atomic H on the Al-terminated Al3Ti(110) surface, the most weakly bound atom of an adsorbed layer of 10.0 H atoms/nm² (7 per cell), with the others left on the surface, most stable site
functional: rev-vdW-DF2
vibrational frequency of H in the fixed host (lowest of three modes): 496 cm⁻¹
vibrational frequency of H in the fixed host (middle of three modes): 908 cm⁻¹
vibrational frequency of H in the fixed host (highest of three modes): 1188 cm⁻¹